According to DFT (PBEsol), Na3Bi3ZrS8 (space group R-3m) has an electron effective mass of 0.41 m₀.
At the hybrid DFT (HSE06) level, the (001) surface of PdAg2 (space group I4/mmm) (17.8 Å film) (remark: doubtful: it includes the strain energy of another functional's geometry) shows a surface energy per unit area of 0.8 J m⁻².